Simulation summary

NaKH2S2 (Pccm) by PBE -> volume per atom 24.9 Å³/atom